At the CHGNet 0.3.0 (machine-learned potential) level, orthorhombic ZnFeNiO4 [Imma] (+1% biaxial strain parallel to (100), zero out-of-plane strain) shows a strain energy per atom of 1.404 meV atom⁻¹ and a mean biaxial stress (tension positive) of 2.116 GPa.

According to PET-MAD-S 1.6 (machine-learned potential), monoclinic Hf2Ti6CN3 [C2/m] (ε_[100] = -3%, uniaxial) has a strain energy per atom of 1.448 meV atom⁻¹ and a σ_uniaxial (tensile > 0) of 0.797 GPa.